Calculated properties

Q: What does PBEsol+D3(BJ) give for a substitutional Zn impurity at the Ga site (next to 1 P and 3 Sb) in Ga<sub>4</sub>Al<sub>2</sub>P<sub>3</sub>Sb<sub>3</sub> (Pm, #6) (on 1 of 8 sublattice sites) (remark: doubtful: it includes the strain energy of another functional's geometry)?
A: The substitution energy E<sub>sub</sub> is 0.3 eV.

Task: estimate the DFT (r2SCAN) result for Te substituting for Si in BaSi2 (P4332) (1 in 16).
Answer: substitution energy E<sub>sub</sub> 0.0 eV